With revTPSS, we obtain for AlAgPdHf [P-43m, #215] an electronic density of states near the Fermi level (within about 0.4 eV) of 0.413 states/eV per atom. With mBEEF, we obtain for GaAlCr4 [P4/nmm, #129] an electronic density of states near the Fermi level (within about 0.4 eV) of 0.694 states/eV per atom. Calculations on SrCa3Pt2Pd [R3m] (R3m order with 50% unlike pairs) with r2SCAN+SOC yield an electronic density of states near the Fermi level (within about 0.4 eV) of 0.302 states/eV per atom. With LAK, we obtain for TiWPt2Si2 [P21/m] an electronic density of states near the Fermi level (within about 0.4 eV) of 0.519 states/eV per atom.